Calculated properties

Cr2Pt (space group Fd-3m) was studied in HSE06, where its Hill-averaged Poisson ratio equals 0.355, its longitudinal wave velocity of the polycrystalline aggregate equals 5.474 km/s, its S-wave velocity of the polycrystalline material equals 2.597 km/s and its elastic-constant Debye temperature TD equals 376.1 K. Within PET-OMAD-S (machine-learned potential), Cu3Sn (space group Pm-3m) is found to have a Hill-averaged Poisson ratio of 0.361, a longitudinal wave velocity of the polycrystalline aggregate of 4.137 km/s, a S-wave velocity of the polycrystalline material of 1.928 km/s and an elastic-constant Debye temperature TD of 269.2 K. In experiments on Cu3Sn (phase not stated), the Poisson's ratio is 0.299 (298 K). CsCl-type RuGa was studied in PET-OMAD-S (machine-learned potential), where its Hill-averaged Poisson ratio equals 0.310, its longitudinal wave velocity of the polycrystalline aggregate equals 5.537 km/s, its S-wave velocity of the polycrystalline material equals 2.903 km/s and its elastic-constant Debye temperature TD equals 407.6 K. NaAg3HfSe4 (space group P-43m) was studied in PBEsol (remark: doubtful: two programs disagree under PBEsol), where its Hill-averaged Poisson ratio equals 0.369, its S-wave velocity of the polycrystalline material equals 1.331 km/s and its elastic-constant Debye temperature TD equals 149.3 K.